Computed values

DFT (PBEsol) gives ZrMoN2 (#164) ((11-20) biaxial strain, ε = +0.5%) a density of states within about 0.2 eV of the Fermi level of 0.321 states/eV per atom. DFT (PBEsol) predicts that rocksalt InP has a density of states within about 0.2 eV of the Fermi level of 0.529 states/eV per atom and a mean Fermi velocity of 7.455 10⁵ m/s. DFT-LDA predicts that Al2B2N3As (#8) has a density of states within about 0.2 eV of the Fermi level of 0.127 states/eV per atom. r2SCAN meta-GGA predicts that V2O5 (#139) (under 10 GPa pressure) has a density of states within about 0.2 eV of the Fermi level of 0.218 states/eV per atom. DFT (PBEsol) gives Ni2CuSn (Ama2) (+2.4% biaxial strain in the (001) plane, other dimensions held) a density of states within about 0.2 eV of the Fermi level of 0.619 states/eV per atom, an energy relative to the unstrained cell of 16.43 meV/atom and a mean in-plane stress, positive in tension of 8.094 GPa. r2SCAN meta-GGA gives FeCoPdNi (Pmmm) (-3% uniaxial strain along [100]) a density of states within about 0.2 eV of the Fermi level of 0.451 states/eV per atom, a mean Fermi velocity of 4.817 10⁵ m/s, a spin polarisation near the Fermi level of -38.53 % and a largest spin moment on one atom of 3.095 μB. r²SCAN+rVV10 predicts that TiWC (#156) has a density of states within about 0.2 eV of the Fermi level of 0.238 states/eV per atom and a mean Fermi velocity of 2.364 10⁵ m/s. DFT (PBE) gives LaCoO3 (#74) a density of states within about 0.2 eV of the Fermi level of 0.745 states/eV per atom, a spin polarisation near the Fermi level of -60.43 % and a largest spin moment on one atom of 0.960 μB. DFT (PBEsol) gives SiGa (I-4m2) a density of states within about 0.2 eV of the Fermi level of 0.426 states/eV per atom and a mean Fermi velocity of 11.73 10⁵ m/s. DFT (PBE) predicts that SnPb2SiGe4 (#38) ((010) biaxial strain, ε = +0.75%) (remark: doubtful: the average over energy may be far from the value at the Fermi level itself, and can even change the other way) has a density of states within about 0.2 eV of the Fermi level of 0.131 states/eV per atom. DFT (PBE) gives MoTiSSe3 (#156) (under 3 GPa pressure) a density of states within about 0.2 eV of the Fermi level of 0.350 states/eV per atom. DFT (PBEsol) gives Ta6SnGe (#200) a density of states within about 0.2 eV of the Fermi level of 1.142 states/eV per atom. r2SCAN meta-GGA predicts that SnCdSe2 (#166) (in the SnHgSe2 lattice) (remark: doubtful) has a density of states within about 0.2 eV of the Fermi level of 0.045 states/eV per atom. DFT-LDA predicts that LiNiAl2 (#225) (under 2 GPa pressure) has a density of states within about 0.2 eV of the Fermi level of 0.240 states/eV per atom and a mean Fermi velocity of 9.418 10⁵ m/s. r2SCAN meta-GGA gives Co5Ge2Si3 (#123) ((001) biaxial strain, ε = +2.25%) a density of states within about 0.2 eV of the Fermi level of 0.300 states/eV per atom, a spin polarisation near the Fermi level of -18.92 % and a largest spin moment on one atom of 0.914 μB. DFT (PBEsol) predicts that PbTiCSn (#25) (under 3 GPa pressure) has a density of states within about 0.2 eV of the Fermi level of 0.559 states/eV per atom. DFT (PBE) predicts that L10 TiGa (under 3 GPa pressure) has a density of states within about 0.2 eV of the Fermi level of 0.706 states/eV per atom and a mean Fermi velocity of 4.217 10⁵ m/s. r2SCAN meta-GGA predicts that NiRh2 (Immm) has a density of states within about 0.2 eV of the Fermi level of 1.581 states/eV per atom and a mean Fermi velocity of 2.870 10⁵ m/s. DFT (PBE) predicts that CdMnAsCl (#160) ((10-10) biaxial strain, ε = -1%) (remark: not the ground state) has a density of states within about 0.2 eV of the Fermi level of 0.392 states/eV per atom, a mean Fermi velocity of 2.737 10⁵ m/s, a spin polarisation near the Fermi level of -45.34 %, a largest spin moment on one atom of 4.135 μB, an energy relative to the unstrained cell of 0.746 meV/atom and a mean in-plane stress, positive in tension of -0.381 GPa. rSCAN gives TiTaNbN3 (Imm2) (+3.6% biaxial strain in the (010) plane, other dimensions held) a density of states within about 0.2 eV of the Fermi level of 0.326 states/eV per atom. r2SCAN meta-GGA predicts that MnFeCo2 (#35) has a density of states within about 0.2 eV of the Fermi level of 0.685 states/eV per atom, a spin polarisation near the Fermi level of -15.93 % and a largest spin moment on one atom of 2.952 μB. DFT (PBE) predicts that SrEuAl8 (#65) ((001) biaxial strain, ε = -3%) (remark: doubtful) has a density of states within about 0.2 eV of the Fermi level of 0.333 states/eV per atom and a spin polarisation near the Fermi level of 28.69 %. r²SCAN+rVV10 gives PbGeSe3 (P3m1) (+1.5% biaxial strain in the (0001) plane) (remark: doubtful: it relaxed to a cell whose proportions differ from the given one's by over 8%) a density of states within about 0.2 eV of the Fermi level of 0.301 states/eV per atom, an energy relative to the unstrained cell of 2.362 meV/atom and a mean in-plane stress, positive in tension of 0.979 GPa. SCAN predicts that Ti2SiGe (#47) ((001) biaxial strain, ε = +3%) has a density of states within about 0.2 eV of the Fermi level of 0.511 states/eV per atom.